DFT results

Ta2W2GeSi7 (space group Imm2), neutral Si vacancy (site 2 of 7), 24-atom cell, from the pure elements; PET-OMat-S (machine-learned potential); E_f: 2.63 eV
W2Ta (space group Fmmm, #69), neutral hydrogen interstitial, 36-atom cell, W-rich; GGA-PBEsol (remark: doubtful: it includes the strain energy of another functional's geometry); E_f: -0.14 eV
Ge3STe2 (space group Cm, #8), neutral sulfur-on-germanium antisite (site 3 of 3), 24-atom cell, from the pure elements; GGA-PBEsol; E_f: 1.22 eV
Ti2HfN3 (space group P-3m1, #164), neutral vacant nitrogen site (next to 6 Ti), 24-atom cell, from the pure elements; GGA-PBE (remark: doubtful: it includes the strain energy of another functional's geometry); E_f: 3.21 eV